compound; symmetry; theory; remark; result; experiment
orthorhombic V5TaSe4; Cmmm, orthorhombic; rVV10; -; "electronic DOS in a window of about ±0.4 eV centered on the Fermi energy 0.881 states/eV per atom; modulus of rigidity (Hill average) 35.92 GPa; Young's modulus (Voigt–Reuss–Hill average) 92.23 GPa; frequency of the highest optical mode at Γ in the computed cell 313.8 cm^-1; alloy formation enthalpy from the I4/mmm parent compounds Ta3Se2 and V3Se2 14.03 meV/atom; ν_VRH 0.284"; -
tetragonal Cd2GeO4 (cadmium orthogermanate); I-42m, tetragonal; r²SCAN+D3(BJ)-ATM; -; conduction-band effective mass 0.28 mₑ; Cd2GeO4 (amorphous): electron mass = 0.33 m_e
A15 PtMo3; Pm-3n, cubic; PBEsol; -; "electronic DOS in a window of about ±0.4 eV centered on the Fermi energy 1.000 states/eV per atom; modulus of rigidity (Hill average) 93.94 GPa; Young's modulus (Voigt–Reuss–Hill average) 254.5 GPa; elastic stiffness c11 531.4 GPa; elastic stiffness c12 171.5 GPa; elastic stiffness c44 58.88 GPa"; -
trigonal Zn2Pt2Ge; P-3m1, trigonal; r2SCAN; -; "lattice constant a 4.152 angstrom; c-axis lattice parameter 5.446 angstrom; crystallographic density Dx 12.12 g/cm^3; average nearest-neighbour interatomic distance 2.536 angstrom"; -
monoclinic Al2CuPtIr2; C2, monoclinic; PBEsol; -; "electronic DOS in a window of about ±0.2 eV centered on the Fermi energy 0.466 states/eV per atom; modulus of rigidity (Hill average) 107.4 GPa; Young's modulus (Voigt–Reuss–Hill average) 279.6 GPa; free-carrier plasma energy averaged over all directions 5.586 eV; direction-averaged ρλ 9.931 10⁻¹⁶ Ω m²; ν_VRH 0.302"; -
orthorhombic Al2Ca2S5; Ima2, orthorhombic; r2SCAN; -; "lowest optical-branch frequency at the BZ center (negative for an imaginary mode) 38.28 cm^-1; relative permittivity εr (electronic contribution, averaged over directions) 5.117; directionally averaged long-wavelength refractive index 2.262"; -
NiAuAgIn2; P3m1; LDA; -; formation energy from the elements -0.04 eV/atom; -
monoclinic InScSe3; P21/m, monoclinic; r2SCAN; without LO-TO splitting; highest-frequency Γ mode without LO–TO splitting 286 cm^-1; -